K4ZnCSe(11-20) slab (R3m), 8.3-Å-thick slab | GGA-PBE (remark: doubtful) | WF: 2.35 eV
ZrTiGeSi3(100) slab (C2), 8.7-Å-thick slab | GGA-PBEsol | WF: 4.05 eV
copper arsenide CuAs2 (Pnnm), (100) surface plane, 4.7-Å-thick slab | PW91 | WF: 4.64 eV
CsCl-type LaHg(110) slab (Pm-3m), 11.1-Å-thick slab | LDA | WF: 3.27 eV
rock-salt ScS(001) slab, 10.3-Å-thick slab | r²SCAN | WF: 2.66 eV
ordered RuGe0.5Si0.5(100) slab (P21), 9.5-Å-thick slab | GGA-PBE | WF: 4.68 eV
TaNb2N3, (10-10) film, about 7 Å thick ({11-20} on the underlying hexagonal axes), with P for the outermost N | GGA-PBE | WF: 4.21 eV
titanium molybdenum nitride TiMoN2 (P-6m2), (11-20) surface plane, 5.7-Å-thick slab | GGA-PBEsol | WF: 4.04 eV
WSSe, Br on the Se site (BrSe) in a sheet, 1/12 substitution | LDA (remark: doubtful) | WF: 4.39 eV
zirconium tantalum carbide ZrTaC2 (R-3m), (11-20) surface plane, 4.8-Å-thick slab | LDA | WF: 3.71 eV
ScTaGaAl (Pmm2), (110) surface, 7.1 Å film | GGA-PBE | WF: 4.04 eV
MnP-type ZrTe(100) slab, 11.1-Å-thick slab | WC | WF: 4.59 eV